First-principles data

At the HSE06 hybrid DFT level, the $\mathrm{Os_{Zn}}$ defect in B4 zinc(II) oxide (charge +3, spin 1/2, about Cs symmetry, nucleus: O with 1 Os at 2.02 Å and 3 Zn at 2.06 to 2.08 Å, 2.02 Å from the atom with the most spin) shows a ¹⁷O hyperfine coupling (A$_{xx}$ + A$_{yy}$ + A$_{zz}$)/3 of -4.15 MHz, an electron–nuclear dipolar coupling constant T for ¹⁷O (A∥ = A$_{iso}$ + 2T) of -9.62 MHz, an oxygen-17 quadrupole coupling constant (QCC) of -3.99 MHz, an asymmetry parameter η of 0.52, a N↑ − N↓ in the atom's Voronoi cell of 0.054 electrons and a l = 0 projected spin population in the atom's PAW sphere of 0.001 electrons.

According to DD-PBE0 on HSE06 geometries, a nearest-neighbor $\mathrm{V_{O}}$–$\mathrm{Nb_{Zr}}$ pair in monoclinic zirconium dioxide in P2$_1$/c (charge +2, spin 1/2, on the O site with 3 Zr at a mean 2.09 Å, about C1 symmetry, nucleus: O with 3 Zr at 2.07 to 2.11 Å, 3.64 Å from the atom with the most spin) has a ¹⁷O hyperfine coupling (A$_{xx}$ + A$_{yy}$ + A$_{zz}$)/3 of -4.35 MHz, an electron–nuclear dipolar coupling constant T for ¹⁷O (A∥ = A$_{iso}$ + 2T) of -1.25 MHz, an oxygen-17 quadrupole coupling constant (QCC) of -1.00 MHz and a N↑ − N↓ in the atom's Voronoi cell of 0.016 electrons.

According to r²SCAN on HSE06 geometries, Nb on Hf's site next to interstitial H in monoclinic HfO2 in P21/c (charge -1, spin 1/2, about C1 symmetry, nucleus: O with 3 Hf at 2.14 to 2.19 Å, 1 Nb at 2.25 Å and 1 H at 2.26 Å, 2.25 Å from the atom with the most spin) (remark: in a test radical the isotropic part was over 25% off the all-electron value) has a ¹⁷O hyperfine coupling (A$_{xx}$ + A$_{yy}$ + A$_{zz}$)/3 of 0.23 MHz and an electron–nuclear dipolar coupling constant T for ¹⁷O (A∥ = A$_{iso}$ + 2T) of -2.06 MHz.

At the HSE06 hybrid DFT level, the $\mathrm{Ir_{Sn}}$ defect in cassiterite (stannic oxide) (charge +1, spin 1, about D2h symmetry, nucleus: O with 1 Ir at 1.94 Å and 2 Sn at 2.15 Å, 1.94 Å from the atom with the most spin, mean of 2 alike) shows a ¹⁷O hyperfine coupling (A$_{xx}$ + A$_{yy}$ + A$_{zz}$)/3 of -5.05 MHz, an electron–nuclear dipolar coupling constant T for ¹⁷O (A∥ = A$_{iso}$ + 2T) of -8.44 MHz, an oxygen-17 quadrupole coupling constant (QCC) of 5.99 MHz, an asymmetry parameter η of 0.79, a N↑ − N↓ in the atom's Voronoi cell of 0.151 electrons and a l = 0 projected spin population in the atom's PAW sphere of 0.002 electrons.

At the DD-PBE0 on HSE06 geometries level, the $\mathrm{Co_{Hf}}$ defect in ordered Hf$_{0.5}$Zr$_{0.5}$O$_2$ in Pc (polar orthorhombic phase, Hf and Zr in alternate (001) planes, charge -3, spin 1, about C1 symmetry, nucleus: O with 2 Zr at 1.97 to 2.04 Å, 1 Co at 2.02 Å and 1 Hf at 2.88 Å, 2.02 Å from the atom with the most spin) shows a ¹⁷O hyperfine coupling (A$_{xx}$ + A$_{yy}$ + A$_{zz}$)/3 of -11.2 MHz, an electron–nuclear dipolar coupling constant T for ¹⁷O (A∥ = A$_{iso}$ + 2T) of -2.24 MHz and a N↑ − N↓ in the atom's Voronoi cell of 0.007 electrons.

According to PBEsol on HSE06 geometries, Pt on Al's site in α-Al2O3 in R-3c (charge -1, spin 1, about C3 symmetry, nucleus: O with 4 Al at 1.85 to 1.99 Å, 4.8 Å from the atom with the most spin, mean of 3 alike) has a ¹⁷O hyperfine coupling (A$_{xx}$ + A$_{yy}$ + A$_{zz}$)/3 of -2.02 MHz, an electron–nuclear dipolar coupling constant T for ¹⁷O (A∥ = A$_{iso}$ + 2T) of -0.58 MHz, an oxygen-17 quadrupole coupling constant (QCC) of 2.64 MHz and a N↑ − N↓ in the atom's Voronoi cell of 0.007 electrons.

At the r²SCAN on HSE06 geometries level, a nearest-neighbor $\mathrm{Y_{Ge}}$–$\mathrm{F_{O}}$ pair in hexagonal germania (charge +1, spin 1/2, about C1 symmetry, nucleus: O with 1 Ge at 1.80 Å and 1 Y at 2.63 Å, with the most spin) (remark: in a test radical the isotropic part was over 25% off the all-electron value) shows a ¹⁷O hyperfine coupling (A$_{xx}$ + A$_{yy}$ + A$_{zz}$)/3 of -97.7 MHz and an electron–nuclear dipolar coupling constant T for ¹⁷O (A∥ = A$_{iso}$ + 2T) of -131 MHz.

According to HSE06 hybrid DFT, the $\mathrm{Ir_{In}}$ defect in bixbyite indium(III) oxide (charge +1, spin 1/2, on the In site with 6 O at a mean 2.18 Å, about Ci symmetry, nucleus: O with 1 Ir at 2.00 Å and 3 In at 2.22 to 2.29 Å, 2.0 Å from the atom with the most spin, mean of 2 alike) has a ¹⁷O hyperfine coupling (A$_{xx}$ + A$_{yy}$ + A$_{zz}$)/3 of -4.57 MHz, an electron–nuclear dipolar coupling constant T for ¹⁷O (A∥ = A$_{iso}$ + 2T) of -10.2 MHz, an oxygen-17 quadrupole coupling constant (QCC) of -4.15 MHz, an asymmetry parameter η of 0.24, a N↑ − N↓ in the atom's Voronoi cell of 0.060 electrons and a l = 0 projected spin population in the atom's PAW sphere of 0.001 electrons.